First-principles data

| Compound | Space group | Method | Hole eff. mass (directional harmonic avg.) [m0] |
|---|---|---|---|
| In3ScO6 | R-3 | LDA | 2.152 |